{"compound": "amorphous In-Ga-Zn oxide (In:Ga:Zn = 1:4:1)", "system": "Ga atom (neighbours O at 1.83, 1.85, 1.86 and 1.86 Å; nearest metal Zn at 2.77 Å; 2.6 Å from the defect) at interstitial H (charge 0; as H on metal; nearest metals Zn at 1.7 Å, Ga at 2.1 Å, Ga at 2.6 Å, Ga at 2.7 Å and Ga at 3.1 Å)", "method": "LAK on r2SCAN geometries", "remark": "a learned potential made the glass; this form is never the stable one in HSE06", "s-like net spin within the atom's PAW radius [electrons]": -0.002, "spin-up minus spin-down p occupancy of the atom's PAW sphere [electrons]": -0.003, "d contribution to the atomic spin moment inside the PAW sphere [electrons]": 0.000}